Calculated properties

Calculations on GeO2 (I-4m2) with MN12-SX yield a theoretical VBM–CBM gap of 5.63 eV. In experiments on GeO2 (rutile, P42/mnm), the optical gap is 5.35 eV (direct-allowed transition).
Calculations on InNV2 (P63/mmc, hexagonal) with r2SCAN yield an e-ph resistivity at 300 K (I ∥ ab) of 41.45 μΩ cm, a phonon-induced electrical resistivity in the c direction at 300 K of 91.24 μΩ cm, an electron-phonon coupling parameter of 0.708 and an electronic MFP λ_e (T = 300 K) of 2.324 nm.
With HSE06, we obtain for F6PbRh (R-3, rhombohedral) a net spin moment of 0.12 μ_B/atom.
Calculations on CdMgSTe (Pmm2, orthorhombic) ((100) biaxial strain, ε = -1.5%) with PET-OMAD-S+D3(BJ) (machine-learned potential) yield a mean atomic volume of 26.9 A^3/atom.